Within PBEsol+DMFT, Co_Mg in ilmenite-type MgGeO₃ [R3̄] (doped with 25% cobalt) is found to have a largest screened d-shell local moment in the paramagnetic phase of 2.877 μB and a maximum equal-time d-shell moment of 2.900 μB. Mn_Ni (next to 2 Cr, 8 Ni and 2 Sb) in tetragonal CrNi₆Sb [P4/mmm] (site fraction 1/24) was studied in PBEsol+DMFT, where its largest screened d-shell local moment in the paramagnetic phase equals 3.237 μB and its maximum equal-time d-shell moment equals 3.461 μB. Within PBEsol+DMFT, cubic MnFe₂Al [F4̄3m] is found to have a largest screened d-shell local moment in the paramagnetic phase of 2.278 μB and a maximum equal-time d-shell moment of 2.872 μB. Within PBEsol+DMFT, Mn_Ir (site 3 of 3) in tetragonal Ca₂Ir₄NiP₃ [P4̄m2] (site fraction 1/12) is found to have a largest screened d-shell local moment in the paramagnetic phase of 2.759 μB and a maximum equal-time d-shell moment of 3.087 μB.